Simulation summary

1. Zr2WMoS8 in Pmm2: r2SCAN+rVV10 electronic density of states near the Fermi level (within about 0.4 eV) 0.511 states/eV per atom